First-principles data

## the first transition state in the aqueous cleavage of the Sn-O bond of Sn(CH3)(OH)2-OSn(OH)2CH3 (a cluster model of a tin-oxo resist) by oxalic acid, 3 further explicit waters, etchant at 1 mol/L, a path on which the metal first binds the new group; at this point: Sn-O forms
B3LYP-D4/C-PCM results
Sn(central)–O(leaving) bond length: 2.092 angstrom
imag. freq. (abs. value): 57 1/cm
interatomic distance r(Sn-O) for the developing bond: 2.557 angstrom
∠(incoming group···central atom–leaving group): 66 degrees

## the first transition state in the aqueous cleavage of the Sn-O bond of Sn(OH)3-OSn(OH)3 (a cluster model of SnO2) by F⁻, 3 further explicit waters, etchant at 1 mol/L, a path on which the metal first binds the new group; at this point: Sn-F forms and H transfer
B3LYP-D4/C-PCM results
Sn(central)–O(leaving) bond length: 2.141 angstrom
imag. freq. (abs. value): 54 1/cm
interatomic distance r(Sn-F) for the developing bond: 3.168 angstrom
∠(incoming group···central atom–leaving group): 89 degrees

## the second intermediate in the aqueous cleavage of the Sn-O bond of Sn(OH)3-OSn(OH)3 (a cluster model of SnO2) by HF2⁻, no further explicit waters, etchant at 1 mol/L, a path on which the metal first binds the new group; at this point: with the bond whole and a new group other than water on the metal
B3LYP-D4/C-PCM results
Sn(central)–O(leaving) bond length: 1.976 angstrom